Crystal & Space group & Functional & Reflectance (450 nm) [%] & Reflectance (550 nm) [%] & Reflectance (633 nm) [%] & Reflectance (650 nm) [%] \\
\hline
CuNi2Ca & R-3m, no. 166 & r2SCAN & 52 & 57 & 59 & 60 \\
TaAgSe3 & Cmcm, no. 63 & r2SCAN & 41 & 39 & 38 & 38 \\
Sn2Cu2Mg2La & R-3m, no. 166 & r2SCAN & 52 & 46 & 40 & 41 \\
Ca2CuZn2Sb3 & P63/mmc & r²SCAN+rVV10 & 49 & 52 & 46 & 45 \\
La3Cu3Ga2 & Cmcm & r2SCAN & 55 & 57 & 58 & 58 \\
C26H22N6S8 & P-1 & r²SCAN+rVV10 & 11 & 9 & 16 & 15 \\
ZrRh2Ir & P4/mmm & r2SCAN & 55 & 46 & 62 & 62 \\
Rh6HfSc5 & Cmmm, no. 65 & r2SCAN & 31 & 40 & 55 & 57 \\
Hf8C3N2 & C2/m, no. 12 & r2SCAN & 44 & 49 & 50 & 50 \\
Zn2Pt2ScCa & P-3m1, no. 164 & r2SCAN & 48 & 61 & 63 & 62 \\
Mg3Ag2Zn2P4 & P-3m1 & r2SCAN & 46 & 42 & 39 & 39 \\
CuNi5 & Cmmm, no. 65 & r2SCAN & 64 & 67 & 70 & 70 \\
NiPd2Al3 & P4/mmm & r2SCAN & 36 & 27 & 57 & 63 \\
Al2Zn3Pd4 & C2/m, no. 12 & r2SCAN & 38 & 65 & 70 & 71 \\
Sc5SeS4 & Immm, no. 71 & r2SCAN & 21 & 63 & 75 & 77 \\
IrLa4Te2Se & P2/m, no. 10 & r²SCAN+rVV10 & 36 & 29 & 24 & 24 \\
NiYbB4 & Pbam, no. 55 & r2SCAN & 39 & 40 & 47 & 48 \\
Co2Ca2SiC & Immm, no. 71 & r2SCAN & 49 & 42 & 42 & 43 \\
AlRh3Fe2 & Cmmm, no. 65 & r2SCAN & 54 & 54 & 55 & 55 \\
ZnNi9V2 & P4/mmm, no. 123 & r2SCAN & 70 & 70 & 69 & 70 \\
WFe4Ni & F-43m & r2SCAN & 55 & 60 & 62 & 63 \\
ScHf2Ru3 & P4/mmm & r2SCAN & 43 & 48 & 54 & 54 \\
ScW2Al4 & I4/mmm & r2SCAN & 46 & 46 & 53 & 52 \\
PbInOsTh2 & P2_1/m, no. 11 & r2SCAN & 52 & 55 & 61 & 61 \\